First-principles data

| formula | space group | case | method | remark | ²⁵Mg principal hyperfine coupling constant of smallest magnitude [MHz] | principal value of A(²⁵Mg) with the second-largest magnitude [MHz] | ²⁵Mg principal hyperfine coupling constant of largest magnitude [MHz] |
|---|---|---|---|---|---|---|---|
| rock-salt magnesia | - | boron at the magnesium position adjacent to scandium at the magnesium position (B_Mg–Sc_Mg), charge +1, spin 1/2, about Cs symmetry, nucleus: Mg with 6 O at 2.04 to 2.12 Å and 1 B at 2.53 Å, 2.53 Å from the atom with the most spin | hybrid DFT (HSE06) | the isotropic part lacks core polarization | -3.46 | -3.52 | -3.94 |
| β-trisilicon tetranitride | - | magnesium at the silicon position adjacent to an interstitial oxygen atom (Mg_Si–O_i), charge -1, spin 1/2, about Cs symmetry, nucleus: Mg with 4 N at 1.91 to 2.22 Å and 1 O at 2.25 Å, part of the defect, 2.25 Å from the atom with the most spin | hybrid DFT (HSE06) | the isotropic part lacks core polarization | 1.99 | 2.42 | 2.59 |
| 4H-carborundum | P6_3mc, hexagonal | aluminum at the silicon position adjacent to magnesium at the silicon position (Al_Si–Mg_Si), 4H polytype, charge -1, spin 1, on the hexagonal site of Si and the quasi-cubic site of Si, about Cs symmetry, nucleus: Mg with 4 C at 2.06 to 2.15 Å, part of the defect, 2.13 Å from the atom with the most spin | hybrid DFT (HSE06) | the isotropic part lacks core polarization | 2.67 | 4.48 | 8.97 |
| diamond (carbon) | - | substitutional magnesium atom adjacent to a substitutional oxygen atom (Mg_C–O_C), charge -1, spin 1/2, about Cs symmetry, nucleus: Mg with 1 O at 1.75 Å and 10 C at 1.84 to 2.56 Å, part of the defect, 2.55 Å from the atom with the most spin | hybrid DFT (HSE06) | the isotropic part lacks core polarization | 0.73 | 1.79 | 1.92 |
| alpha-aluminium oxide | - | magnesium at the aluminum position adjacent to magnesium at the aluminum position (Mg_Al–Mg_Al), charge +1, spin 3/2, about C1 symmetry, nucleus: Mg with 6 O at 1.90 to 2.28 Å, part of the defect, 2.01 Å from the atom with the most spin | hybrid DFT (HSE06) | the ground state is unsure; the isotropic part lacks core polarization | 1.34 | 1.45 | 1.84 |